Simulation summary

Crystal  Symmetry  Method  Volume per atom [A^3/atom]
NbSi3C4  Cm, #8  GFN1-xTB (tight binding)  11.9